At the DFT-PBE level, a Eu substitutional on Ga (Eu_Ga) in cubic gallium mononitride (1 in 16) shows a ΔE_sub of 0.98 eV.

At the DFT-PBE level, a Li substitutional on Ni (Li_Ni) (next to 2 Cu and 6 Sn) in Sn4CuAuNi2 [P2/m, No. 10] (1 in 8) shows an electronic density of states near the Fermi level (within about 0.4 eV) of 0.414 states/eV per atom.